Calculated properties

Na2S3Zr (space group C2/m) by derived from AMSET without the carriers' screening of phonons (r²SCAN's bands fitted to HSE06's, with spin-orbit coupling), and from the phonons' Boltzmann equation (r²SCAN+rVV10) => dimensionless figure of merit at 600 K, optimised over electron concentration, with the phonon thermal conductivity scaled from 300 K 0.173
CoMgO2 (space group P2_1/m) by HSE06 (remark: without scattering by spins) => phonon thermal conductivity along a at room temperature from the BTE with HSE06 force constants 14.11 W/m·K, BTE-calculated LTC along the b axis at room temperature using HSE06 18.60 W/m·K, lattice thermal conductivity along the c axis at room temperature (BTE, HSE06) 13.90 W/m·K, average lattice thermal conductivity without isotope scattering at room temperature from the Boltzmann transport equation using HSE06 15.39 W/m·K, lattice contribution to the thermal conductivity at room temperature, maximum over all directions (Boltzmann transport, HSE06) 18.60 W/m·K
O4Pd2Y (space group I4_1/a) by r2SCAN => mean atomic volume 11.8 Å³/atom
CaSi2Y (space group Amm2) by r²SCAN+rVV10 => formation enthalpy -0.73 eV atom⁻¹
PaPb3 (space group Pm-3m) by OFR2 => ρ 13.26 g cm⁻³, density of states at the Fermi level 0.98 per eV per atom
NaSe8Sn4 (space group R-3m) by r²SCAN+rVV10 => ρ 5.22 g cm⁻³, energy relative to the most stable decomposition products 21 meV per atom, cohesive energy of the solid 3.36 eV atom⁻¹, density of states at the Fermi level 0.22 per eV per atom
K3SbSe4 (space group R3c) by HSEsol => computed Eg^dir 2.47 eV, computed Eg^SOC 2.41 eV, ρ 3.64 g cm⁻³, energy relative to the most stable decomposition products -30 meV per atom
Cu2SeCl (space group I-42d) by HSE06 => mean atomic volume 21.0 Å³/atom
S2Sc5 (space group C2/c) by r2SCAN => superconducting gap variation across the Fermi surface (r2SCAN, SOC-corrected where applicable) 41 %, defect-free London length λL calculated with r2SCAN, including the spin-orbit correction if any 143 nm, clean-limit coherence length (r2SCAN, with any SOC correction) 91 nm, r2SCAN λ⟨ω²⟩ with spin-orbit correction where applied 221 meV², electron-phonon-coupling-weighted log-average phonon energy 15.9 meV
CdBeS2 (space group Pna21) by r2SCAN => electronic dielectric constant 5.31, wavenumber of the lowest optical phonon at the Γ point 60 cm-1, highest Γ-point phonon frequency including LO–TO splitting 589 cm-1, average frequency ω_avg of the polar lattice vibrations 212 cm-1
Cu11Mn13O32 (space group C2/m) by r²SCAN+U => mean free path at which the normalized cumulative κph reaches 0.5 at room temperature in r²SCAN+U BTE calculations 34.1 nm, 4-phonon to total scattering rate ratio τ_4ph⁻¹/τ_tot⁻¹ for heat-carrying modes (phonon BTE, r2SCAN+U, 300 K) 7.0 %
GeMnO3 (space group C2/c), (110) surface by r²SCAN+U => surface formation energy 0.76 J/m2
chalcopyrite As2BeSn by HSE06 => computed VBM–CBM gap 1.32 eV
BiIrSe (space group P2_13) by AMSET without the carriers' screening of phonons (r²SCAN's bands fitted to HSE06's, with spin-orbit coupling) => electron mobility at n = 10¹⁹ cm⁻³ and 600 K (AMSET) 67 cm²/(V s)
forsterite (Mg2SiO4) (space group Pnma) by Boltzmann equation in r²SCAN => Wigner coherence term as a fraction of the total lattice thermal conductivity at room temperature (r2SCAN, Boltzmann transport) 4.78 %, lattice thermal conductivity anisotropy ratio κ_max/κ_min at room temperature (BTE, r2SCAN) 2.14, r2SCAN BTE phonon thermal conductivity κph in the direction of poorest heat conduction at room temperature 6.54 W/m·K, mean phonon Γ/ω at room temperature (r2SCAN BTE) 1.18 %
CGeZr3 (space group Cmcm), (001) surface by r2SCAN => surface formation energy 2.14 J/m2